Simulation summary

orthorhombic ordered Al0.75In0.25O (Amm2) by HSE06 → calculated bandgap 3.10 eV
Sr4O3F2 (C2/m), (010) surface, 7.2 Å film by HSE06 → calculated bandgap 3.01 eV
orthorhombic Cu2SnTe3(100) slab (Imm2), film thickness 8.6 Å by HSE06 (remark: doubtful: it includes the strain energy of another functional's geometry) → surface energy per unit area 0.40 J m-2
tetragonal MgHfSb (P4/nmm) by PET-MAD-S 1.6 (machine-learned potential) → formation energy per atom -0.50 eV atom⁻¹